DFT results

LiAgGa2Te4 (space group I-4), +1.2% uniaxial strain along [110] by GGA-PBEsol → softest optical mode frequency at q = 0 (negative if unstable) 35.75 1/cm
monoclinic Al2 As1 In2 N3 (space group Pm), (001) biaxial strain, ε = -3% by PET-MAD-S 1.6 (machine-learned potential) → softest optical mode frequency at q = 0 (negative if unstable) 64.09 1/cm
MgLaAuGe2 (space group I-4m2) by GGA-PBEsol → softest optical mode frequency at q = 0 (negative if unstable) 44.53 1/cm, ρ$_{ab}$ (phonon-limited, 300 K) 92.22 micro-ohm cm, phonon-limited electrical resistivity ρ$_{c}$ at 300 K 40.23 micro-ohm cm, λ$_{e}$-ph 1.086, electronic mean free path at T = 300 K 3.015 nm
orthorhombic Ba3 O7 Sn2 (space group Cmmm), (001) biaxial strain, ε = +2% by r²SCAN → softest optical mode frequency at q = 0 (negative if unstable) 33.82 1/cm, mean electronic dielectric constant ε$_{∞}$ 4.040, static refractive index n(0) averaged over directions 2.010
trigonal S5 Se1 Ti3 (space group P3m1) by r2SCAN+D3(BJ) → softest optical mode frequency at q = 0 (negative if unstable) 25.79 1/cm
rhombohedral Ni5 Pb1 (space group R32) by MACE-MPA-0 (machine-learned potential) → softest optical mode frequency at q = 0 (negative if unstable) 65.95 1/cm
hexagonal B6 Hf2 Si1 (space group P6/mmm) by HSE06 → softest optical mode frequency at q = 0 (negative if unstable) -215.0 1/cm
K3RbZnAs2 (space group R3m) by r²SCAN → softest optical mode frequency at q = 0 (negative if unstable) 36.96 1/cm
NiSi (space group P4/nmm), on the lattice of PdSi by GGA-PBEsol → softest optical mode frequency at q = 0 (negative if unstable) 120.3 1/cm
trigonal I2 Sn1 (space group P3m1), +1.12% shear, axes [0001] and [1-100] by rVV10 → softest optical mode frequency at q = 0 (negative if unstable) 15.73 1/cm
orthorhombic Hf1 Ni4 Si4 Ta1 (space group Cmmm) by r²SCAN → softest optical mode frequency at q = 0 (negative if unstable) 98.31 1/cm
cubic O2 Th1 (space group Fm-3m), external pressure of 3 GPa by r²SCAN → softest optical mode frequency at q = 0 (negative if unstable) 284.8 1/cm, isotropic average of the lattice thermal conductivity tensor at 300 K 19.02 W m-1 K-1, κ$_{l}$,avg (300 K, no isotope scattering) 19.03 W m-1 K-1 [measured: O2 Th1 (Fm-3m) at ambient pressure: thermal conductivity = 10 W/(m K)]
zinc blende BeS (space group F-43m), (110) biaxial strain, ε = -1% by sX-LDA → softest optical mode frequency at q = 0 (negative if unstable) 600.3 1/cm
monoclinic Cd2 Cs2 Li2 S1 Se3 (space group C2) by GGA-PBEsol → softest optical mode frequency at q = 0 (negative if unstable) 46.24 1/cm, mean electronic dielectric constant ε$_{∞}$ 5.207, static refractive index n(0) averaged over directions 2.282
rhombohedral Al2 Ga1 In2 Sb5 (space group R3m) by PET-MAD-S 1.6 (machine-learned potential) → softest optical mode frequency at q = 0 (negative if unstable) 28.11 1/cm, isotropic average of the lattice thermal conductivity tensor at 300 K 13.71 W m-1 K-1, lattice thermal conductivity perpendicular to the c axis at 300 K 15.90 W m-1 K-1, c-axis phonon thermal conductivity κ$_{ph}$ at T = 300 K 9.324 W m-1 K-1, κ$_{l}$,avg (300 K, no isotope scattering) 13.86 W m-1 K-1
tetragonal Ru5 Si4 Ta1 (space group P4/mmm), (110) biaxial strain, ε = -1.5% by GGA-PBEsol → softest optical mode frequency at q = 0 (negative if unstable) 40.66 1/cm